* Ag1 As2 In3 S2 in P-4m2: r²SCAN+rVV10 shear modulus 19.5 GPa, Young's modulus 52.7 GPa, Poisson's ratio 0.36, volumetric mass density 5.29 g/cm³, hydrostatic bulk modulus 60.7 GPa, universal elastic anisotropy (AU) 0.72
* U3NiRu2Al3 in P-62m: DFT (r2SCAN) shear modulus 54.8 GPa, Young's modulus 144 GPa, Poisson's ratio 0.32, volumetric mass density 10.7 g/cm³, hydrostatic bulk modulus 132 GPa, universal elastic anisotropy (AU) 0.09
* Bi2 Nb1 Rh2 Sc1 in Pmn21: DFT (r2SCAN) shear modulus 52.7 GPa, Young's modulus 139 GPa, Poisson's ratio 0.32, volumetric mass density 9.94 g/cm³, hydrostatic bulk modulus 129 GPa, universal elastic anisotropy (AU) 0.01
* B2 Ru5 Ta2 V1 in P4/mbm: DFT (r2SCAN) shear modulus 170 GPa, Young's modulus 429 GPa, Poisson's ratio 0.27, volumetric mass density 12.3 g/cm³, hydrostatic bulk modulus 305 GPa, universal elastic anisotropy (AU) 0.05
* CuFeSe4 in P2/m: DFT (r2SCAN) shear modulus 34.6 GPa, Young's modulus 88.6 GPa, Poisson's ratio 0.28, volumetric mass density 6.17 g/cm³, hydrostatic bulk modulus 65.3 GPa, universal elastic anisotropy (AU) 0.33
* Ca2 Ga3 Ni2 in C2/m: DFT (r2SCAN) shear modulus 42.6 GPa, Young's modulus 108 GPa, Poisson's ratio 0.26, volumetric mass density 5.30 g/cm³, hydrostatic bulk modulus 72.2 GPa, universal elastic anisotropy (AU) 1.1
* Mo1 Sb2 Se1 in P21/c: DFT (r2SCAN) shear modulus 29.2 GPa, Young's modulus 72.9 GPa, Poisson's ratio 0.25, volumetric mass density 6.84 g/cm³, hydrostatic bulk modulus 46.4 GPa, universal elastic anisotropy (AU) 0.88
* Mn2FeWO6 in P1: r²SCAN+U shear modulus 52.8 GPa, Young's modulus 142 GPa, Poisson's ratio 0.34, volumetric mass density 6.53 g/cm³, hydrostatic bulk modulus 144 GPa, universal elastic anisotropy (AU) 0.33